DFT results

We ran r2SCAN meta-GGA on Sn8Ge15VO48 (P1) and found that its density is 4.94 g/cm3, its ΔE vs. competing phases is 83 meV per atom and its cohesive energy of the solid is 4.92 eV/atom.
We ran r2SCAN+rVV10 on Ca4MgN (Cmcm) and found that its volume per atom is 28 Å3/atom.
We ran a search for surface states (r2SCAN) on monoclinic Bi4V2O11 (P2_1/c, No. 14) and found that its calculated electronic gap of the surface is 2.33 eV.
We ran r2SCAN meta-GGA on orthorhombic Y5Sb4Se (Immm, No. 71) and found that its volume per atom is 29 Å3/atom.
We ran a fit to the RPA's screening (on r2SCAN's bands) on wolframite-type indium orthotantalate and found that its inverse range of the dielectric screening is 1.44 Å⁻¹.
We ran r2SCAN meta-GGA on orthorhombic Pd8Ga2Te (Imma, No. 74) and found that its net magnetic moment μ is 0.0 μB/atom.
When the (110) facet of cubic Cu6ZrO8 (Fm-3m, No. 225) is calculated with r2SCAN meta-GGA, the specific surface energy is 0.9 J/m^2.
When Nb3Mo (P4/mmm) is calculated with r2SCAN meta-GGA, the elastic shear modulus is 43 GPa and the modulus of elasticity is 119 GPa.